DFT results

NH2/RuO2(110), clean surface, molecular adsorption, coverage 0.85 nm⁻²; RPBE (remark: the slab's magnetism is unchecked); closest bonding distance of adsorbate N to surface Ru 1.91 angstrom
Mg/Zr co-doped rocksalt Al0.75Sc0.25N with 8.33% Mg and 8.33% Zr on the cation sites, zero stress, one Al28Sc12Zr4Mg4N48 special quasirandom structure (SQS); r²SCAN (remark: not checked against measurements); unit-cell edge length a 4.257 angstrom
a 6-atom Mg cluster on bare Ge(100), with buckled dimers (p(2×2)), unreacted with the surface; rev-vdW-DF2 (remark: the same calculation in r2SCAN+rVV10 missed its lab check; an atom lies within the surface; may include a change of the surface itself; a larger cell may hold a lower, longer shape; rests on an intact structure that is metastable against reacting with the surface; the flat form isn't level); E_upright/heaped − E_flat 0.58 eV
ZnEt2 adsorbed on β-Si3N4(0001) with 6.0 Si-H and 6.0 NH per nm², coverage 0.67 per nm², intact; ωB97M-V//r²SCAN+rVV10 (remark: not checked against measurements); Ead (negative values indicate attraction to the surface) -0.69 eV
OH-terminated m-HfO2(-111) (terminal OH: 2.3 nm⁻², bridging OH: 2.3 nm⁻²), Cl atom (bonded to Al, and to Hf of the surface; accepting an H bond from O) of intact adsorbed AlMeCl2, coverage 0.76 × 10¹⁴ cm⁻²; r²SCAN ΔSCF on r²SCAN+rVV10 geometries (remark: its lab check passed, but had no case like this; a bond of the surface opens); EB(Cl 2p3/2) (adsorbate-free surface E_vac = 0, calibrated to one experimental line) 204.18 eV
HI adsorbed on the Ru(0001) surface precovered with 5.9 × 10^14 C2H5/cm², slab cell with a surface area of 1.02 nm²; rev-vdW-DF2; intramolecular I–H bond length of the adsorbed species 1.65 angstrom
NbOI2-type NbOCl2 monolayer, uncharged 180° domain wall, at +4% strain along the metal-oxygen chain axis with the other axis held, started within a pair of chains, two walls per 2 cells; GGA-PBEsol (remark: not checked against measurements; the wall may be at a saddle, and functionals differ widely); domain wall formation energy (< 0 when stripe domains are lower in energy) 2.23 meV/Å; maximum polar displacement between domain walls normalized to the single-domain value 0.99
Al2O3 on arsenic-terminated (001) In0.5Ga0.5As, Al atom (bonded to 5 O at 1.78 to 1.98 Å; bonded to the added O; 1.6 Å into the amorphous Al2O3 from the interface) at an As dangling bond (backed by one Al, one Ga and one In) with added OH (charge 0; 0.6 Å into the In0.5Ga0.5As from the interface) in a stack; r²SCAN ΔSCF on HSE06 geometries (remark: atoms' shifts narrowly missed their lab check; one small model of the interface; the alloy is an ordered stand-in; the frozen core made Al's shifts 12% off in test molecules); Al 2p CLS vs. mean BE inside defect-free a-Al2O3 0.08 eV